Calculated properties

formula	case	functional	remark	C 1s BE (vs. E$_{vac}$ of the adsorbate-free surface, one-point calibration to experiment) [eV]
α-cristobalite SiO$_2$(101) with 4.9 Q³ silanols/nm²	C atom (in C7H12NOZr; bonded to 3 H and N; one of 2 alike) of the adsorbed product of the step O-Zr(C5H5)(NMe2)2* + H2O → O-Zr(C5H5)(NMe2)(OH)* + HNMe2 (earlier: ZrCp(NMe2)3 binds at O-H and loses NMe2 as HNMe2), coverage 0.61 per nm²	HSE06 ΔSCF on r2SCAN+rVV10 geometries	its lab check passed, but had no case like this; the product may have lower forms	291.09